{"compound": "tetragonal PdAl4Si(110) slab", "space_group": "#141", "system": "10.5 Å film", "method": "HSE06 hybrid DFT", "work function Φ [eV]": 4.43}
{"compound": "tetragonal Nb4Fe2NiPtSn4", "space_group": "#82", "method": "r2SCAN meta-GGA", "harmonic average of the effective mass of holes over crystal directions [mₑ]": 1.108, "GH [GPa]": 75.89, "Hill Young's modulus EH [GPa]": 197.7, "excess enthalpy over a mechanical mixture of I-42d Nb2FePtSn2 and I-42d Nb2FeNiSn2 [meV atom⁻¹]": 6.072, "Poisson's ratio from the Hill-averaged bulk and shear moduli": 0.302, "longitudinal wave speed cL in a polycrystal [km/s]": 5.401}
{"compound": "W2Mo4C5Si", "space_group": "P3m1", "method": "PET-OMat-S (machine-learned potential)", "B0 [GPa]": 315}
{"compound": "AuBiO2", "system": "(001) film, about 12 Å thick (on the ordered crystal's own axes), with Sb for the outermost Bi", "method": "DFT (PBEsol)", "average nearest-neighbour interatomic distance [angstrom]": 2.043, "height difference Δz between the highest and lowest atoms [angstrom]": 9.169, "first-neighbor distance from a substitutional site to the film's host atoms [angstrom]": 2.027}
{"compound": "MnPt4Ni5", "space_group": "P4/m", "method": "EV93", "DOS within ~0.2 eV of EF [states/eV per atom]": 1.115, "near-EF spin polarization [%]": -54.30, "maximum local spin moment [Bohr magnetons]": 3.569}
{"compound": "tetragonal La2Ir4ZnGe3", "space_group": "#115", "system": "neutral lanthanum vacancy, 30-atom cell, from the pure elements", "method": "HSE06 hybrid DFT", "remark": "doubtful: it includes the strain energy of another functional's geometry", "formation enthalpy [eV]": 4.80}
{"compound": "rhombohedral KIrS2", "space_group": "#166", "method": "HSE06 hybrid DFT", "calculated smallest valence-to-conduction band gap at the same k-point [eV]": 2.494}
{"compound": "cubic MgRh2In", "space_group": "#225", "system": "silver substituting for magnesium, 25% Ag", "method": "BLYP", "DOS within ~0.4 eV of EF [states/eV per atom]": 0.531}
{"compound": "hexagonal Ta2Fe3Co", "space_group": "#194", "method": "DFT (PBEsol)", "net magnetization [μB/atom]": 0.39}
{"compound": "Cu2CdSnSeTe3", "space_group": "Cm", "system": "Hg substituting for Cu, 1 in 8", "method": "r2SCAN+rVV10", "calculated HOMO-LUMO gap [eV]": 0.000}
{"compound": "SrNi3Al2", "space_group": "P6/mmm", "method": "r2SCAN+SOC", "DOS within ~0.4 eV of EF [states/eV per atom]": 0.419}
{"compound": "tetragonal SrMgGaGe2(100) slab", "space_group": "#119", "system": "4.3 Å film", "method": "HSE12s", "calculated E_gap [eV]": 0.00}
{"compound": "rhombohedral Ag3Zn2Al6", "space_group": "#166", "system": "tin substituting for zinc, 1 in 8", "method": "optPBE-vdW", "DOS within ~0.4 eV of EF [states/eV per atom]": 0.334}
{"compound": "orthorhombic CaZrO3", "space_group": "Pnma", "system": "(001) surface, 11.1 Å film", "method": "HSE06 hybrid DFT", "calculated E_gap [eV]": 5.44}
{"compound": "tetragonal InAl8(100) slab", "space_group": "#139", "system": "13.2 Å film", "method": "SevenNet-0 (machine-learned potential)", "specific surface energy [J m-2]": 0.55}
{"compound": "cubic potassium astatide (KAt)", "space_group": "#225", "system": "neutral hydrogen interstitial defect, 32-atom cell", "method": "DFT (PBEsol)", "total spin magnetic moment of the cell [Bohr magnetons]": 1, "maximum local spin moment [Bohr magnetons]": 0.651}
{"compound": "monoclinic Ga3Al3P5As", "space_group": "#3", "system": "neutral phosphorus-on-aluminum antisite defect (next to 1 As and 3 P), 24-atom cell, from the pure elements", "method": "r2SCAN meta-GGA", "formation enthalpy [eV]": 3.44}
{"compound": "CaSn2", "system": "(10-10) film, about 12 Å thick, with Pb for the outermost Sn", "method": "DFT (PBEsol)", "average nearest-neighbour interatomic distance [angstrom]": 2.993, "height difference Δz between the highest and lowest atoms [angstrom]": 11.16, "first-neighbor distance from a substitutional site to the film's host atoms [angstrom]": 2.913}
{"compound": "tetragonal Hf5Te4", "space_group": "#87", "system": "yttrium substituting for hafnium (12-fold site), 10% Y", "method": "HSE06 hybrid DFT", "DOS within ~0.4 eV of EF [states/eV per atom]": 0.469}
{"compound": "monoclinic ordered SnSSe0.75Te0.25", "space_group": "#6", "system": "neutral sulfur vacancy (site 4 of 4), 24-atom cell, from the pure elements", "method": "rVV10", "formation enthalpy [eV]": 1.33}
{"compound": "trigonal ordered Sr0.5Ca0.5AuZn(11-20) slab", "space_group": "#164", "system": "4.5 Å film", "method": "r2SCAN meta-GGA", "specific surface energy [J m-2]": 0.82}
{"compound": "hexagonal ZrCuAl", "space_group": "#187", "system": "neutral zirconium vacancy (site 2 of 2), 36-atom cell", "method": "r2SCAN meta-GGA", "DOS within ~0.4 eV of EF [states/eV per atom]": 0.644}
{"compound": "rhombohedral Ba3Au2In7", "space_group": "#166", "method": "HSE06 hybrid DFT", "calculated E_gap [eV]": 0.00}
{"compound": "Hf3Ti7Ga3Sb3", "space_group": "P-62m", "system": "neutral Ti-on-Sb antisite, 32-atom cell", "method": "r2SCAN+SOC", "DOS within ~0.4 eV of EF [states/eV per atom]": 0.758}
{"compound": "MnRuCoGa", "space_group": "F-43m", "method": "DFT (PBEsol)", "elastic stiffness c12 [GPa]": 215.8, "elastic stiffness c44 [GPa]": 145.9, "maximum local spin moment [Bohr magnetons]": 2.602, "Poisson's ratio from the Hill-averaged bulk and shear moduli": 0.360}
{"compound": "orthorhombic Nb6Cr2Sn", "space_group": "#44", "method": "r2SCAN meta-GGA", "remark": "doubtful: the reference from which the result counts may be unsound", "formation energy [eV/atom]": 0.09}
{"compound": "CsYbS2", "space_group": "R-3m", "system": "(11-20) surface, 5.9 Å film", "method": "HSE12s", "remark": "4f levels left out", "calculated smallest valence-to-conduction band gap at the same k-point [eV]": 2.744}
{"compound": "monoclinic InSn3Bi(001) slab", "space_group": "#11", "system": "8.7 Å film", "method": "r2SCAN meta-GGA", "DOS within ~0.2 eV of EF [states/eV per atom]": 0.507}
{"compound": "tetragonal Mo10B4AsP", "space_group": "#97", "method": "DFT (PBEsol)", "DOS within ~0.4 eV of EF [states/eV per atom]": 0.662, "GH [GPa]": 122.8, "Hill Young's modulus EH [GPa]": 322.7, "maximum zone-centre phonon frequency ω_max of the modelled cell [1/cm]": 602.3, "excess enthalpy over a mechanical mixture of I4/mcm Mo5B2P and I4/mcm Mo5B2As [meV atom⁻¹]": 1.147, "Poisson's ratio from the Hill-averaged bulk and shear moduli": 0.314}
{"compound": "monoclinic ordered Cs0.5K1.5AuSb", "space_group": "#6", "system": "neutral gold-on-potassium antisite defect (site 3 of 3), 32-atom cell", "method": "r2SCAN meta-GGA", "mean radial displacement of the defect's first coordination shell (positive outward) [angstrom]": -0.136, "max. displacement of host atoms [angstrom]": 1.724}
{"compound": "monoclinic ordered Ga0.25Al0.75P0.75As0.25", "space_group": "#6", "system": "neutral aluminum-on-phosphorus antisite defect (next to 3 Al and 1 Ga), 32-atom cell", "method": "HSEsol", "remark": "doubtful: the moment doesn't fit the electron count, so bands are partly filled on this k-mesh", "calculated largest Eg near the Fermi energy [eV]": 0.249, "calculated HOMO-LUMO gap [eV]": 0.000, "total spin magnetic moment of the cell [Bohr magnetons]": 1, "maximum local spin moment [Bohr magnetons]": 0.115}
{"compound": "Ni6CuGe", "space_group": "P-6m2", "system": "Fe substituting for Ni (site 1 of 2), 1 in 18", "method": "HSE06 hybrid DFT", "remark": "doubtful: it includes the strain energy of another functional's geometry", "substitution energy E_sub [eV]": -0.49}